Calculated properties

Mg3Zn3S2Te2Se2 (space group Cm, monoclinic); HSE06; energy of mixing ΔE_mix (reference states: Mg3Zn3S2Te4 and Mg3Zn3S2Se4, both in space group Cm) 25.20 meV atom⁻¹